DFT results

With r2SCAN+rVV10, we obtain for the reaction Ru(tmm)(CO)3 → C7H5O3Ru* + H* (by C-H scission; Ru(tmm)(CO)3 = tricarbonyl(trimethylenemethane)ruthenium) at a full inhibitor layer of butylphosphonic acid (bound by BuPO3H2 → PC4H10O3* + ½ H2; 5.7 per nm²), less one molecule per cell, on bare Ru(0001) (1.57 nm² cell) (remark: the reference layer relaxed to a lower form) a TS bond length of the reacting C–H pair of 1.58 Å, a TS bond length of the reacting H–Ru pair of 1.62 Å and a TS bond length of the reacting C–Ru pair of 2.07 Å.
Calculations on the reaction MoCp2H2 → C10H11Mo* + H* (by C-H scission; MoCp2H2 = bis(cyclopentadienyl)dihydridomolybdenum) at a full inhibitor layer of acetic acid (bound by AcOH → C2H3O2* + ½ H2; 7.4 per nm²), less one molecule per cell, on bare W(110) (1.48 nm² cell) with r2SCAN+rVV10 yield a TS bond length of the reacting C–H pair of 1.98 Å, a TS bond length of the reacting H–W pair of 2.00 Å and a TS bond length of the reacting C–W pair of 3.78 Å.
Calculations on the reaction Hf(OtBu)4 → C16H35HfO4* + H* (by C-H scission; Hf(OtBu)4 = tetrakis(tert-butoxo)hafnium) at a full inhibitor layer of butanethiol (bound by BuSH → C4H9S* + ½ H2; 6.1 per nm²), less one molecule per cell, on clean (111) surface of copper (simulation cell cross-section 1.48 nm²) with r2SCAN+rVV10 (remark: a surface atom is drawn up, over an unknown barrier; an unconfirmed saddle) yield a TS bond length of the reacting C–H pair of 1.69 Å, a TS bond length of the reacting H–Cu pair of 1.51 Å and a TS bond length of the reacting C–Cu pair of 2.15 Å.